Calculated properties

compound & symmetry & method & result \\
\hline
Sr2TiSi2O8 & P4bm & r2SCAN meta-GGA & average Sr Bader charge 1.70 e; average Ti Bader charge 2.29 e; average Si Bader charge 3.31 e; average O Bader charge -1.54 e \\
Ni3Si2 & Pnma & r2SCAN meta-GGA & average Ni Bader charge -0.34 e; average Si Bader charge 0.51 e \\
Rb5Cd2Tl11 & Amm2 & r2SCAN meta-GGA & average Rb Bader charge 0.71 e; average Cd Bader charge -0.04 e; average Tl Bader charge -0.32 e \\
Cr3Ir5 & Amm2 & r2SCAN meta-GGA & average Cr Bader charge 1.00 e; average Ir Bader charge -0.60 e \\
La2InN & Cmcm & r2SCAN meta-GGA & average La Bader charge 1.37 e; average In Bader charge -0.92 e; average N Bader charge -1.83 e \\
Li3FeSiO5 & Pna2_1 & r²SCAN+U & average Li Bader charge 0.90 e; average Fe Bader charge 1.82 e; average Si Bader charge 3.30 e; average O Bader charge -1.56 e \\
C29H28O4 & I-4 & r²SCAN+rVV10 & average C Bader charge 0.11 e; average H Bader charge 0.05 e; average O Bader charge -1.17 e \\
SrZrBi2 & R-3m & r²SCAN+rVV10 & average Sr Bader charge 1.36 e; average Zr Bader charge 1.54 e; average Bi Bader charge -1.45 e \\